## As$_2$CaP (P$\bar{1}$, no. 2)
DFT-r2SCAN results
shear modulus: 27 GPa
Young's modulus: 68 GPa

## O$_4$PdSe (C2/c, no. 15)
r2SCAN+U results
shear modulus: 12 GPa
Young's modulus: 31 GPa

## Y6UO12 (R-3)
DFT-r2SCAN results
shear modulus: 63 GPa
Young's modulus: 165 GPa

## Ge$_2$Te$_3$ (C2, no. 5)
DFT-r2SCAN results
shear modulus: 7 GPa
Young's modulus: 17 GPa

## ClCuO$_2$Sr$_2$ (R$\bar{3}$m, no. 166)
DFT-r2SCAN results
shear modulus: 21 GPa
Young's modulus: 55 GPa

## BaCu$_4$S$_4$ (I4/m, no. 87)
r2SCAN+rVV10 results
shear modulus: 27 GPa
Young's modulus: 73 GPa

## Mn3Co3Ga2 (Pmmm)
DFT-r2SCAN results
shear modulus: 58 GPa
Young's modulus: 146 GPa

## SnTe$_4$Tl$_2$Zn (I$\bar{4}$2m, no. 121)
DFT-r2SCAN results
shear modulus: 13 GPa
Young's modulus: 34 GPa

## Ga$_3$La$_2$Zn$_5$ (Ibam, no. 72)
DFT-r2SCAN results
shear modulus: 52 GPa
Young's modulus: 128 GPa

## CaP$_2$Zn$_2$ (P$\bar{3}$m1, no. 164)
DFT-r2SCAN results
shear modulus: 51 GPa
Young's modulus: 124 GPa

## ClLaO$_4$W (Pnma, no. 62)
DFT-r2SCAN results
shear modulus: 25 GPa
Young's modulus: 68 GPa

## As$_2$Ge (Pbam, no. 55)
r2SCAN+rVV10 results
shear modulus: 18 GPa
Young's modulus: 44 GPa

## NaMnGe2O6 (C2/c)
r2SCAN+U results
shear modulus: 48 GPa
Young's modulus: 122 GPa

## Y2FeC2 (Pnma)
DFT-r2SCAN results
shear modulus: 68 GPa
Young's modulus: 169 GPa

## Y4NiAu3 (Pmm2)
DFT-r2SCAN results
shear modulus: 25 GPa
Young's modulus: 69 GPa

## Ba$_3$La$_4$O$_9$ (R3, no. 146)
DFT-r2SCAN results
shear modulus: 31 GPa
Young's modulus: 84 GPa